Calculated properties

crystal; case; functional; remark; shortest bond from adsorbate C to surface Ga [Å]; shortest bond from adsorbate Ga to surface F [Å]; largest change in Ga-C bond length on adsorption [Å]; largest change in C-H bond length on adsorption [Å]
GaMe3 adsorbed on GaN(0001), with three F for every four top Ga atoms; molecular adsorption, coverage 0.95 nm⁻²; r2SCAN+rVV10; "the slab has an unscreened polarization field; at best metastable, as a reacted form is lower in r2SCAN+rVV10; a bond of the surface opens"; 2.06; 1.89; 0.153; 0.024